Calculated properties

compound  system  functional  remark  IR band intensity per simulation cell (electric field along the surface normal) [km/mol]
(101)-oriented alpha-cristobalite SiO2 with 4.9 Q3 Si-OH surface sites per nm²  band of the symmetric Ru-C stretch of CH bonded to two C and Ru (one mode per cell) at the reacting site before the step O-Ru(C5H5)* + H2O → O-Ru(OH)* + CpH (earlier: RuCp2 binds at O-H and loses Cp as CpH), supercell cross-section 1.6 nm²  PBEsol  not checked against measurements; less sure, as it couples to atoms that were held  8.7